At the r2SCAN-D4//ωB97X-D3(BJ) level, the gas-phase reaction NbCl$_{5}$ + HBr → NbBrCl$_{4}$ + HCl (remark: the same calculation in ωB97M-V missed its lab check on activation energies) shows an activation enthalpy at 298 K (from separated reactants, singlet path) of 7.2 kJ/mol.

According to HISS, a vacant O site near the interface of orthorhombic-phase Hf$_{0.5}$Zr$_{0.5}$O$_{2}$(100) on amorphous Al$_{2}$O$_{3}$ (o-Hf$_{0.5}$Zr$_{0.5}$O$_{2}$, 2.1 Å from interface 1, 2×Hf + 1×Zr coordination) (remark: one site in one model; shallow levels aren't counted) has a stable charge with the Fermi level at the VBM of orthorhombic Hf0.5Zr0.5O2 of 2 e and a stable charge with the Fermi level at the CBM of orthorhombic Hf0.5Zr0.5O2 of -2 e.

At the PBEsol on r2SCAN geometries level, Zr-for-Ta substitution in amorphous Ta$_{39}$Al$_{14}$N$_{47}$ (site average) (remark: not checked against measurements; a learned potential made the glass; sites were chosen for an easy hop of the host's atom) shows a binding energy to a neighbouring Ta vacancy (positive if they attract) of 0.11 eV, a barrier to hop into a neighbouring Ta vacancy of 1.11 eV and an activation energy of the vacancy hop relative to Ta's own (barrier difference less binding) of -0.51 eV.

According to LAK, La-for-Al substitution in the TiN(001)/a-Al$_{2}$O$_{3}$/TiN(001) stack (excess O: 5.2 nm⁻²) (in a-Al$_{2}$O$_{3}$, 6.3 Å from the outermost atomic plane of the electrode at interface 1, coordinated by 6 O, 8.6×10¹³ cm⁻²) (remark: one site in one model; includes a wider rearrangement of the stack; not checked against measurements) has a formation energy at the electrode's Fermi level (against double hcp La and fcc Al) of 2.00 eV.

According to HSE06 ΔSCF on r2SCAN+rVV10 geometries, a Ti atom (in C6H18N3Ti; bonded to 3 N, and to Ge of the surface) of the adsorbed product of the step Ge-H* + Ti(NMe2)4 → Ge-Ti(NMe2)3* + HNMe2 on H-terminated Ge(100)-(2×1) (one H per dimer atom) (surface coverage 0.78 nm⁻²) (remark: not checked against measurements; the product may have lower forms; less sure, as electrons probably drifted into a level that the hole pulls down; less sure for a transition metal in a compound) has a core-level Ti 2p3/2 binding-energy shift (relative to Ti bonded to 4 N in gaseous Ti(NMe2)4) of -0.56 eV.

According to PBEsol, diffusion of the interstitial H along the coincidence interface of Al-terminated θ-CuAl2(001) with TiN(001) (1:4 heterointerface supercell, azimuthal angle 0°, misfit strain of 0.3% and 0.3% accommodated in TiN) (remark: the same calculation in r2SCAN missed its lab check; an idealized interface) has a segregation energy from the same defect in bulk CuAl2 (negative if bound) of -0.47 eV.

At the r2SCAN+rVV10 level, a loss peak (mostly the O-H stretch of weakly hydrogen-bonded OH bonded to Si; the lower in wavenumber of 2 such) in the infrared difference spectrum (after less before, reacting groups only, field normal to the surface, 20 cm-1 line width) of the step O-H* + HfBr4 → O-HfBr3* + HBr on α-cristobalite SiO$_{2}$(101) surface with 4.9 single silanol groups per nm² (cell covering 1.6 square nanometres) (remark: not checked against measurements; the product may have lower forms) shows an infrared intensity lost (per cell, as that of one line of the same height) of 37 km/mol.

At the rev-vdW-DF2 level, solid Tb(bipy)(hfac)3 (molecular crystal, P$\bar{1}$, Z = 4 (primitive cell), ordered model of the disordered structure) shows a density of 2.080 g/cm³.

According to TASK, a Si vacancy near the interface of HfO$_{2}$/SiO$_{2}$ on Si (110) (site coordinated to 4 Si in the Si layer, 2.8 Å below its upper (110) interface with SiO$_{2}$ (interface 1)) (remark: one site in one model; includes a wider rearrangement of the stack; the same calculation in HSE06 missed its lab check) has an effective correlation energy U (charge 0) of 2.11 eV.

According to HSE06, a tungsten-for-hafnium substitution adjacent to a carbon-for-oxygen substitution in baddeleyite-type HfO$_{2}$ (charge -2, spin 1, on the O site with 4 Hf at a mean 2.20 Å, about C1 symmetry, nucleus: Hf with 7 O at 2.02 to 2.31 Å, 3.29 Å from the atom with the most spin) (remark: hardly checked against measurements for such a metal; the isotropic part lacks core polarization) has a principal ¹⁷⁷Hf hyperfine value (smallest in size) of 6.77 MHz, a principal ¹⁷⁷Hf hyperfine value (middle in size) of 6.91 MHz and a principal ¹⁷⁷Hf hyperfine value (largest in size) of 7.35 MHz.

At the HSE06 on r2SCAN geometries level, a Zn atom (bonded to 4 O; 3.53 Å from the defect) at an O vacancy (charge 0; the missing O was bonded to 1 Ga and 3 Zn; nearest metals Ga at 1.6 Å, Zn at 1.7 Å, Zn at 1.8 Å, Zn at 2.7 Å and Zn at 3.0 Å) in non-crystalline In–Ga–Zn oxide with [In]:[Ga]:[Zn] = 1:3:6 (remark: such values missed their lab check; a learned potential made the glass) shows a quadrupole coupling C_Q of ⁶⁷Zn of 15.7 MHz.

At the r2SCAN level, an osmium-for-titanium substitution in tetragonal TiSrO$_{3}$ (space group I4/mcm) (spin magnetic moments of 1 and 0 μB in charge states -1 and -2, respectively) (remark: depends on the cell's size; may include a distortion of the host itself; such energies were too low in their lab check) shows a vertical photoionization energy (electron release from charge -2) of 0.60 eV and a vertical emission energy if radiative (hole capture at charge -2) of 1.70 eV.